Simulation summary

Crystal  Space group  System  Theory  Remark  Result
CoAl0.233Zr0.767  Pm-3m, no. 221  chemically disordered alloy  r2SCAN meta-GGA  -  volume 15.4 Å³ per atom
Na2Te2O5  C2/c  Cl on O's site, site 8f at 0.15 0.5 0.25  DD-RSH-CAM  further charges may be stable  transition level above valence band (+1/-1) 3.90 eV; transition level below conduction band (+1/-1) 1.49 eV
monoclinic HfO2  P21/c  N on O's site next to interstitial Li  PBE0  N_O–Li_i(+6) may not be converged; N_O–Li_i(+5) may not be converged  transition level above valence band (+6/+5) 0.95 eV
Ba2CaAl2As4  C2/m, no. 12  lanthanum substituting for barium, in the growth that favours it most  r2SCAN+rVV10 with HSE06 band edges  -  formation energy with Fermi level at valence band top (charge +1) 0.06 eV; formation energy with Fermi level at valence band top (charge 0) 0.88 eV